DFT results

At the r²SCAN shifted to the HSE06 gap level, trigonal potassium lithium chromium hydride K2LiCrH6 [#164] shows an ordinary refractive index at 589 nm of 1.67 and a refractive index along the c axis at 589 nm of 1.73.
At the r²SCAN level, orthorhombic intermetallic Zr4Cu3Au [#25] (remark: elastically unstable) shows a mass per unit volume of 8.59 g/cm3.